Computed values

With r²SCAN, we obtain for rhombohedral lead iridium oxide Pb10Ir6O27 (R3m) a formation energy of -1.1 eV/atom.
With r²SCAN+U, we obtain for Li3FeAl2O6 (Pna21) a formation energy of -2.7 eV/atom.
With LDA, we obtain for rhombohedral scandium titanium nitride Sc2Ti2N3 (R-3m) a formation energy of -2.0 eV/atom.
With r²SCAN, we obtain for tetragonal gadolinium zirconium molybdenum oxide GdZr6MoO16 (I422) a formation energy of -3.5 eV/atom.
With r²SCAN, we obtain for tetragonal lutetium titanium silicide LuTiSi (P4/nmm) a formation energy of -0.7 eV/atom.
Calculations on rhombohedral Ga8Te3S5 (R3m) with optB86b-vdW yield a formation energy of -0.5 eV/atom.
With r²SCAN, we obtain for Rb3Ta2As4O12I (P21/c) a formation energy of -2.0 eV/atom.
With r²SCAN, we obtain for cubic nickel aluminum chromium telluride NiAlCr4Te8 (F-43m) a formation energy of -0.4 eV/atom.
With r²SCANh, we obtain for tetragonal K8Ta7MoO23N (P4mm) a formation energy of -2.8 eV/atom.
Calculations on hexagonal In2Nb6P3S6 (P-62m) with r²SCAN yield a formation energy of -1.1 eV/atom.
With HSE06+D3, we obtain for orthorhombic cesium zinc aluminum telluride CsZn2AlTe4 (Ima2) a formation energy of -0.7 eV/atom.
With r²SCAN+D4, we obtain for hexagonal NdGeC6 (P6/mmm) a formation energy of -0.2 eV/atom.